Simulation summary

Within rev-vdW-DF2, the dissociation of adsorbed RuO3 into adsorbed RuO2 and O on Ru(10-15) (remark: this method puts whole depositions too far uphill) is found to have a reaction energy (each species adsorbed separately) of -1.00 eV.